DFT results

Task: estimate the r2SCAN+rVV10 result for the neutral point defect V(W) (next to 3 S and 3 Se) in W2SSeTe2 in P3m1, No. 156 (24-atom cell) (remark: doubtful: the moment doesn't fit the electron count, so bands are partly filled on this k-mesh).
Answer: net spin moment of the cell 0.531 μB and largest spin moment on one atom 0.050 μB

Q: What does r2SCAN give for the (0 0 1) face of ScZr2Bi in Cmcm, No. 63 (4.3 Å film)?
A: The calculated band gap is 0.0 eV.

Q: What does SevenNet-0 (machine-learned potential) give for the (1 1 0) face of BiNbO4 in Cmc21, No. 36 (3.8 Å film)?
A: The surface energy is 0.3 J/m².

Q: What does PBEsol give for the neutral point defect B(i) in Zr3N in R-3c, No. 167 (32-atom cell)?
A: The density of states within about 0.4 eV of the Fermi level is 0.760 states/eV per atom.

Q: What does HSE06 give for a neutral As-on-Ni antisite (10-fold site) in TiNi5As in P4/mmm (28-atom cell, from the pure elements) (remark: doubtful: it includes the strain energy of another functional's geometry)?
A: The formation energy is 1.5 eV.

Task: estimate the PBEsol result for Sr8S2TeSe5 in Immm, No. 71.
Answer: calculated band gap 1.9 eV

Q: What does rev-vdW-DF2 give for Pd2ZnIn2 in P4/mbm, No. 127 (remark: doubtful: it includes the strain energy of another functional's geometry)?
A: The formation energy is -0.4 eV per atom.

Task: estimate the rVV10 result for the neutral point defect He(i) in Ta3CrSe8 in P-6m2, No. 187 (36-atom cell) (remark: not the ground state).
Answer: largest shift of a host atom 0.182 Å

Task: estimate the v2-sregTM result for a (11-20)-oriented film of NbPtCu (about 9 Å thick, with Ni for the outermost Cu).
Answer: density of states within about 0.2 eV of the Fermi level 0.879 states/eV per atom

Task: estimate the r2SCAN+SOC result for the (11-20) face of AuIn4Sb in R-3m, No. 166 (9.2 Å film) (remark: doubtful).
Answer: density of states within about 0.2 eV of the Fermi level 0.339 states/eV per atom

Q: What does r2SCAN give for a (110)-oriented film of Co2Pt (about 7 Å thick ({100} on the underlying cubic axes))?
A: The work function is 4.9 eV.

Task: estimate the HSE06 result for the (0 0 1) face of Sr2Pb in Pnma, No. 62 (10.1 Å film).
Answer: electron affinity 2.5 eV